## Ni (Fm-3m), Cd impurity on the (100) surface, one terrace-adsorbed Cd atom per 7.3 Å of ledge, on an unreconstructed vicinal (9 -1 1) face with ledges along [011] and terraces 11.0 Å across
PBEsol results
remark: converged only to about 0.04 eV
work function minus that of the bare surface: -0.50 eV

## Cu (Fm-3m), Mn impurity on the (100) surface, substitutional Mn on a step-edge Cu site of unreconstructed vicinal (9 -1 1), 11.4 Å wide terraces, one Mn every 7.6 Å along the [011] step direction
PBEsol results
remark: converged only to about 0.04 eV
work function minus that of the bare surface: -0.10 eV

## Pt (Fm-3m), Ag impurity on the (111) surface, Ag adsorbed at a terrace fcc site, one atom every 8.3 Å along the step direction, unreconstructed stepped (332) surface with 12.8 Å wide terraces separated by close-packed, {111}-microfaceted B steps
PBEsol results
remark: converged only to about 0.04 eV
work function minus that of the bare surface: -0.62 eV

## Mo (Im-3m), Al impurity on the (110) surface, surface: vicinal (5 4 -1), unreconstructed, step direction: [1-11], terrace width: 11.5 Å, line density: 1 Al per 8.1 Å of step, site: step foot, top layer, substituting Mo
PBEsol results
remark: converged only to about 0.04 eV
work function minus that of the bare surface: 0.01 eV

## Ru (P63/mmc), solute Si on the (0001) surface, unreconstructed, with the B step (close-packed, with a triangular microfacet), on the vicinal (01-19) surface with terraces 10.5 Å wide on average, between A and B steps in turn, one Si per 8.1 Å of step, with Si as an adatom on the terrace, in an hcp hollow
PBEsol results
remark: converged only to about 0.04 eV
work function minus that of the bare surface: -0.03 eV

## Ag (Fm-3m), adsorbed S* on the (111) facet, stepped (332) slab, no reconstruction, step type: B (close-packed, triangular microfacet), terrace width: 13.2 Å, line density: 1 S per 8.6 Å of step, site: step, S–Ag bonds: 1 foot + 2 edge + 2 terrace
PBEsol results
remark: converged only to about 0.04 eV
work function minus that of the bare surface: 0.16 eV